Calculated properties

orthorhombic Ag2AuPd (space group Pmm2, no. 25), (001) plane strained biaxially by -2% by DFT (PBEsol) (remark: doubtful) -> elastic strain energy 9.673 meV per atom
rhombohedral PbSnSi6 (space group R3m, no. 160), under biaxial strain of -1.5% in the (0001) plane, other dimensions fixed by optB88-vdW -> elastic strain energy 5.876 meV per atom, ⟨σ∥⟩ (tension positive) -2.682 GPa
Y2ScInN4 (space group R3m), -4.5% biaxial strain in the (0001) plane, other dimensions held by PET-OMat-S (machine-learned potential) -> elastic strain energy 77.48 meV per atom, ⟨σ∥⟩ (tension positive) -22.58 GPa
InAl2N3 (space group Cc), -1.5% biaxial strain in the (010) plane by PET-MAD-S 1.6 (machine-learned potential) -> elastic strain energy 5.927 meV per atom, ⟨σ∥⟩ (tension positive) -5.349 GPa
rhombohedral Mo4W3 (space group R3m, no. 160), uniaxially strained by -0.75% along [0001] by PET-OMAD-S (machine-learned potential) -> elastic strain energy 0.680 meV per atom, uniaxial stress σ (positive in tension) -1.954 GPa
TiMoP (space group Pmn21), +2.4% biaxial strain in the (001) plane by PET-MAD-S 1.6 (machine-learned potential) -> elastic strain energy 17.84 meV per atom, ⟨σ∥⟩ (tension positive) 8.178 GPa
Ge3N4 (space group P31c), -2% biaxial strain in the (0001) plane by DFT (r2SCAN) -> elastic strain energy 12.41 meV per atom, ⟨σ∥⟩ (tension positive) -7.674 GPa
tetragonal VYO4 (space group I41/amd, no. 141), uniaxially strained by -1.5% along [110] by MACE-MPA-0 (machine-learned potential) -> elastic strain energy 0.653 meV per atom, uniaxial stress σ (positive in tension) -0.985 GPa
monoclinic TiTaZr2Si4 (space group Pm, no. 6), uniaxially strained by +1% along [100] by PET-OMat-S (machine-learned potential) -> elastic strain energy 1.287 meV per atom, uniaxial stress σ (positive in tension) 2.506 GPa
monoclinic Si3Ge3N8 (space group Pm, no. 6), (010) plane strained biaxially by +1.5% by MACE-MPA-0+D3(BJ) (machine-learned potential) -> elastic strain energy 7.343 meV per atom, ⟨σ∥⟩ (tension positive) 6.700 GPa
Ru4Pt2NiAl7 (space group P4mm), -2.4% uniaxial strain along [110], other dimensions held by MACE-MPA-0 (machine-learned potential) -> elastic strain energy 8.625 meV per atom, uniaxial stress σ (positive in tension) -8.751 GPa
monoclinic SnGeSe4 (space group P21/c, no. 14), uniaxially strained by +1.6% along [010] by DFT (PBEsol) -> elastic strain energy 0.314 meV per atom, uniaxial stress σ (positive in tension) 0.247 GPa